At the PBE0-D3(BJ)//ωB97X-D3(BJ) level, I⁻ production by DEA to gas-phase PbI3 with PbI2 as the neutral fragment (remark: not checked against measurements) shows a thermodynamic energy threshold E_thr at 0 K of -2.24 eV.

According to r²SCAN-D4//ωB97X-D3(BJ), the gas-phase dissociative electron attachment e⁻ + GeCl3(OEt) → GeCl3⁻ + OEt (remark: not checked against measurements; a structure keeps a stray imaginary mode) has a thermodynamic energy threshold E_thr at 0 K of -0.36 eV.

At the PBE0-D3(BJ)//ωB97X-D3(BJ) level, electron attachment to an isolated Al(NCO)2 molecule with dissociation into neutral Al(NCO) and the NCO⁻ anion (remark: not checked against measurements) shows a thermodynamic energy threshold E_thr at 0 K of -0.09 eV.

At the ωB97M-V//ωB97X-D3(BJ) level, the gas-phase ion-pair formation e⁻ + In(tBu)2 → In(tBu)⁻ + tBu⁺ + e⁻ (remark: not checked against measurements) shows a thermodynamic energy threshold E_thr at 0 K of 7.07 eV.

According to ωB97M-V//ωB97X-D3(BJ), the gas-phase ion-pair dissociation e⁻ + TaO2I → TaOI⁺ + O⁻ + e⁻ (remark: not checked against measurements) has a thermodynamic energy threshold E_thr at 0 K of 13.21 eV.

According to CCSD(T)//ωB97X-D3(BJ), the gas-phase ion-pair formation e⁻ + Zn(nBu) → Zn⁺ + nBu⁻ + e⁻ (remark: not checked against measurements) has a thermodynamic energy threshold E_thr at 0 K of 9.95 eV.

According to ωB97M-V//ωB97X-D3(BJ), dissociative electron attachment to gas-phase GeFCl2 yielding GeFCl⁻ + Cl (remark: not checked against measurements) has a thermodynamic energy threshold E_thr at 0 K of 0.65 eV.

According to PBE0-D3(BJ)//ωB97X-D3(BJ), the dissociative (e,2e) ionization of gas-phase Mo(NH2) to Mo⁺ and neutral NH2 (remark: not checked against measurements; a structure keeps a stray imaginary mode) has a thermodynamic energy threshold E_thr at 0 K of 9.83 eV.

According to r²SCAN-D4//ωB97X-D3(BJ), the gas-phase ion-pair formation e⁻ + PH2Ph → PH2⁻ + Ph⁺ + e⁻ (remark: not checked against measurements) has a thermodynamic energy threshold E_thr at 0 K of 10.31 eV.

At the ωB97M-V//ωB97X-D3(BJ) level, the gas-phase dissociative electron attachment e⁻ + AsCl2(NHtBu) → AsCl2 + NHtBu⁻ (remark: not checked against measurements) shows a thermodynamic energy threshold E_thr at 0 K of 2.08 eV.

At the ωB97M-V//ωB97X-D3(BJ) level, the gas-phase dissociative electron attachment e⁻ + AlCpH → AlCp + H⁻ (remark: not checked against measurements) shows a thermodynamic energy threshold E_thr at 0 K of 0.27 eV.

At the r²SCAN-D4//ωB97X-D3(BJ) level, the gas-phase ion-pair formation e⁻ + SnH2(tBu) → SnH(tBu)⁺ + H⁻ + e⁻ (remark: not checked against measurements) shows a thermodynamic energy threshold E_thr at 0 K of 8.68 eV.

At the PBE0-D3(BJ)//ωB97X-D3(BJ) level, dissociative ionization of gaseous Fe(CO)3(NH3) to Fe(CO)3⁺ + NH3 + 2e⁻ by electron impact (remark: not checked against measurements) shows a thermodynamic energy threshold E_thr at 0 K of 8.29 eV.

According to PBE0-D3(BJ)//ωB97X-D3(BJ), the gas-phase dissociative ionization e⁻ + nPrSH → C2H5 + CH2SH⁺ + 2 e⁻ (parent molecule: 1-propanethiol) (remark: not checked against measurements) has a thermodynamic energy threshold E_thr at 0 K of 11.03 eV.

According to ωB97M-V//ωB97X-D3(BJ), the gas-phase electron-impact dissociative ionization e + SiCl2BrI → SiCl2I⁺ + Br + 2e (remark: not checked against measurements) has a thermodynamic energy threshold E_thr at 0 K of 11.32 eV.

At the ωB97M-V//ωB97X-D3(BJ) level, dissociative electron attachment to gas-phase NO2 yielding NO⁻ + O (remark: not checked against measurements) shows a thermodynamic energy threshold E_thr at 0 K of 2.99 eV.